We ran r2SCAN+rVV10 on monoclinic YIn15Sb16 [Cm] and found that its density is 5.54 g/cm³, its energy above competing phases is 60 meV/atom and its cohesive energy is 2.98 eV/atom.